Simulation summary

third transition state in the aqueous cleavage of the Si-N bond of Si(OSi(OH)3)(OH)2-NHSiH3 (a cluster model of nitride with silica on it) by F⁻, 3 further explicit waters, etchant at 1 mol/L, associative path; at this point: Si-N breaks / B3LYP-D4/C-PCM / distance between the central Si and the leaving N 2.417 Å / imag. freq. (abs. value) 184 1/cm